Computed values

1. ordered FeSi0.5Ge0.5 in P4/mmm: r2SCAN meta-GGA cell volume per atom 10.9 Å3/atom
2. FrAt in Pm-3m: TASK hole effective mass (harmonic mean over directions) 1.131 m_0
3. Pb2HgO2Cl2 in C2/m, (010) face, d_slab = 9.7 Å: sX-LDA calculated minimum direct band gap 3.370 eV
4. Ca3RhCu in Pmmn, (001) surface, 6.5 Å film: GAM work function Φ 3.10 eV
5. Al3As2Sb in Pmn21: r2SCAN meta-GGA hole effective mass (harmonic mean over directions) 0.311 m_0
6. Ag7Cu3 in Amm2: DFT (PBEsol) near-Fermi-level density of states (DOS, window half-width ≈ 0.2 eV) 0.266 states/eV per atom
7. Zr4GaSb in P4/mcc, Hg(Ga), substituted fraction x = 1/4: HSE06 hybrid DFT near-Fermi-level density of states (DOS, window half-width ≈ 0.4 eV) 0.544 states/eV per atom
8. gamma-TiAl in P4/mmm: HSE12+SOC near-Fermi-level density of states (DOS, window half-width ≈ 0.4 eV) 0.513 states/eV per atom
9. CuSnSb in P3m1, (11-20) surface, 4.0 Å film: r2SCAN meta-GGA (remark: doubtful) near-Fermi-level density of states (DOS, window half-width ≈ 0.2 eV) 0.589 states/eV per atom
10. Ni2PTe2 in P63/mmc, sheet, 2 layers: PBEsol+DMFT calculated bandgap energy 0.00 eV
11. Hf5TiN6 in R32, Zr substituting for Hf (site 1 of 2), 1 in 20: r2SCAN meta-GGA substitutional energy -0.04 eV
12. Zr4FeAg, slab model of the (110) surface, thickness t ≈ 9 Å: HSE06 hybrid DFT (remark: doubtful: this k-mesh is coarse for a metal) work function Φ 3.18 eV